compound & space group & system & method & remark & result & experimental value \\
\hline
(10$\bar{1}$0) ordered Sc$_{0.5}$Al$_{0.5}$N surface & R$\bar{3}$m & thickness t = 5.2 Å & LDA & - & work function 4.28 eV & - \\
LaMnSi2 & Cmcm & (001) surface, 8.1 Å film & GGA-PBE & - & surface energy 1.35 J/m² & - \\
ThIrGa & P31m & Ru atom occupying an Ir lattice site (Ru$_\text{Ir}$) (next to 3 Ga and 6 Th), site fraction 1/9 & r²SCAN+SOC & doubtful: it includes the strain energy of another functional's geometry & substitution energy 0.98 eV & - \\
CdZrNi$_{2}$In & Cmmm & - & GGA-PBEsol & - & density 8.715 g/cm³; mean distance to the nearest neighbour 2.572 Å; lattice constant a 9.535 Å; lattice constant b 9.838 Å; lattice constant c 3.541 Å; mean distance from Cd to its 6 nearest neighbours 2.714 Å & - \\
alpha-Mg$_{3}$Bi$_{2}$ & P$\bar{3}$m1 & Cu atom occupying a Mg lattice site (Cu$_\text{Mg}$) (6-fold site), site fraction 1/18 & SCAN & - & computed gap between filled and empty levels 0.000 eV & - \\
(11$\bar{2}$0) ordered HgS$_{0.2}$Se$_{0.8}$ surface & R3m & thickness t = 8.6 Å & PET-MAD-S 1.6 (machine-learned potential) & - & surface energy 0.20 J/m² & - \\
Ti$_{3}$NbC$_{2}$ & Imm2 & Ta atom occupying a Ti lattice site (Ta$_\text{Ti}$) (site 2 of 3), with 8.33% tantalum & WC & - & density of states within about 0.4 eV of the Fermi level 0.648 states/eV per atom & - \\
rock-salt TiN & Fm$\bar{3}$m & - & GGA-PBEsol & doubtful: it includes the strain energy of another functional's geometry & energy of formation -1.97 eV per atom & formation enthalpy -81 kcal/mol (NaCl type) \\
ordered InP$_{0.25}$As$_{0.25}$Sb$_{0.5}$ & R3m & neutral P vacancy defect (Vac$_\text{P}$), 32 atoms per supercell, pure elements as reference & GGA-PBEsol & - & defect formation energy 1.56 eV & - \\
(100) HfNb$_{3}$N$_{4}$ surface & Imm2 & thickness t = 7.5 Å & GGA-PBE & - & mean distance to the nearest neighbour 2.113 Å; distance between the film's outermost nuclei 6.052 Å; shortest distance between two atoms 2.007 Å & - \\
InBP2 & R3m & (11-20) surface, 7.4 Å film & GGA-PBEsol & doubtful: it includes the strain energy of another functional's geometry & surface energy 0.26 J/m² & - \\
GeSi3C3Sn & Pmm2 & - & GFN1-xTB (tight binding) & - & density of states within about 0.4 eV of the Fermi level 0.170 states/eV per atom & - \\
(010) ordered In$_{0.75}$Ga$_{0.25}$P$_{0.5}$As$_{0.5}$ surface & Cm & thickness t = 6.2 Å & HSE06@PBE & - & computed band gap 1.01 eV & - \\
PbSe & Cmcm & Sb atom occupying a Se lattice site (Sb$_\text{Se}$), site fraction 1/12 & LDA & doubtful: it includes the strain energy of another functional's geometry & substitution energy 1.89 eV & - \\
(11$\bar{2}$0) GaBP$_{2}$ surface & P3m1 & thickness t = 8.8 Å & HSE06@PBE & - & computed band gap 1.34 eV & - \\
SbNbO4 & Pna21 & Sn substituting for Sb, 25% Sn & r²SCAN & - & lattice constant a 5.582 Å; lattice constant b 4.951 Å; lattice constant c 11.83 Å; mean distance from the doped site to its 5 nearest neighbours 2.177 Å; change in volume per atom -0.115 % & - \\
(010) CaC$_{2}$-II surface & C2/c & thickness t = 8.2 Å & r²SCAN & - & electron affinity 3.10 eV & - \\
(100) CdZn$_{2}$S$_{3}$ surface & I$\bar{4}$m2 & thickness t = 7.9 Å & HSE & - & electron affinity 3.59 eV & - \\
CoAuIn2Al2 & R-3m & (11-20) surface, 6.3 Å film & GGA-PBEsol & - & work function 4.40 eV & - \\
(001) FeB-type TiSi surface & - & thickness t = 5.0 Å & GGA-PBE & - & density of states within about 0.2 eV of the Fermi level 1.267 states/eV per atom & - \\
ordered WS$_{0.5}$Se$_{1.5}$ & P3m1 & Br atom occupying a Se lattice site (Br$_\text{Se}$) (site 1 of 3), site fraction 1/12 & vdW-DF-cx & doubtful & net spin moment of the cell 0.001 μB; largest spin moment on one atom 0.000 μB & - \\
CoNi$_{3}$Si$_{8}$ & Pm$\bar{3}$m & neutral Ni vacancy defect (Vac$_\text{Ni}$), supercell of 24 atoms & GGA-PBE & - & density of states within about 0.4 eV of the Fermi level 0.252 states/eV per atom & - \\
(11$\bar{2}$0) Sc$_{2}$O$_{3}$ surface & R3m & thickness t = 6.8 Å & GGA-PBEsol & - & mean distance to the nearest neighbour 1.981 Å; distance between the film's outermost nuclei 5.354 Å; shortest distance between two atoms 1.943 Å & - \\
L12 Pd$_{3}$Pt & Pm$\bar{3}$m & neutral Pd vacancy defect (Vac$_\text{Pd}$), supercell of 32 atoms & GGA-PBE & - & mean outward shift of the defect site's first shell of neighbours -0.053 Å; largest shift of a host atom 0.073 Å & - \\
PtS$_{2}$ & P$\bar{3}$m1 & nanosheet, 3-layer-thick film & PET-MAD-S 1.6+D3(BJ) (machine-learned potential) & - & cleavage energy 0.50 J/m² & - \\
ordered In$_{0.5}$Al$_{0.5}$As$_{0.75}$P$_{0.25}$ & Fmm2 & neutral P vacancy defect (Vac$_\text{P}$), supercell of 40 atoms & GGA-PBE & - & mean outward shift of the defect site's first shell of neighbours -0.108 Å; largest shift of a host atom 0.520 Å & - \\
In3Al2As5 & R3m & (11-20) surface, 4.2 Å film & HSE03 & - & computed band gap 2.21 eV & - \\
Sn$_{2}$GeSi$_{9}$ & P31m & - & r²SCAN & - & energy of formation 0.11 eV per atom & - \\
(0001) beta-Sn$_{3}$N$_{4}$ surface & - & thickness t = 8.6 Å & PET-OMat-S (machine-learned potential) & - & surface energy 1.52 J/m² & - \\
(11$\bar{2}$0) Al$_{2}$O$_{3}$ surface & R3m & thickness t = 9.0 Å & SCAN & doubtful: it includes the strain energy of another functional's geometry & surface energy 1.77 J/m² & Al2O3 (phase not stated): mean surface energy 0.905 J/m² (polycrystal) \\
HfSnSe4 & P2/m & - & PBE+D3(BJ) & - & lattice constant a 6.020 Å; lattice constant b 3.753 Å; lattice constant c 6.684 Å; density 6.744 g/cm³; mean distance to the nearest neighbour 2.686 Å; β of the conventional cell 91.55 ° & - \\
CdHgSSe & R3m & (11-20) surface, 8.6 Å film & GGA-PBE & - & ionization potential 5.67 eV & - \\